r2SCAN+rVV10 predicts that interstitial Ag (Ag$_{\mathrm{i}}$) in 3R-MoS$_2$ has a Bader charge on Ag for defect charge state q = +1 of 0.57 e.
r²SCAN predicts that interstitial Ag (Ag$_{\mathrm{i}}$) in YAG (Y$_3$Al$_5$O$_{12}$) (remark: this charge state isn't settled) has a Bader charge on Ag for defect charge state q = +4 of 1.12 e.
r2SCAN+rVV10 predicts that Ag incorporated on the Ge sublattice (Ag$_{\mathrm{Ge}}$) in triclinic Ge$_4$Se$_3$S (No. 2) (at the 2i position of the ordered alloy, a site surrounded by 1 S and 2 Se atoms at 2.53 Å on average) has a Bader charge on Ag for defect charge state q = -1 of 0.36 e and a Bader charge on Ag for defect charge state q = -3 of 0.08 e.
r²SCAN gives interstitial Ag (Ag$_{\mathrm{i}}$) in zircon (ZrSiO$_4$) a Bader charge on Ag for defect charge state q = +3 of 1.09 e, a Bader charge on Ag for defect charge state q = +2 of 0.88 e, a Bader charge on Ag for defect charge state q = +1 of 0.56 e and a Bader charge on Ag for defect charge state q = -1 of -0.23 e.